Calculated properties

formula, system, functional, remark, transition-state energy relative to the gas-phase reactant [eV]
surface reaction N2H4(ads) → 2 NH2(ads) on Ru(0001) with CH2CHCHCH2 preadsorbed at a coverage of 2.0 nm⁻², slab cell with a surface area of 1.02 nm², optB88-vdW//rev-vdW-DF2, the same calculation in rev-vdW-DF2 missed its lab check on clean surfaces' barriers; any barrier to entering the layer is left out, -0.87